## clean α-Al2O3(1-102)
r2SCAN ΔSCF on r2SCAN+rVV10 geometries results
remark: its calibration, in a metal, may not carry over
vacuum-referenced Al 2p3/2 XPS binding energy of the interior component at a depth of roughly 4 Å (calibrated to a single measured peak): 79.17 eV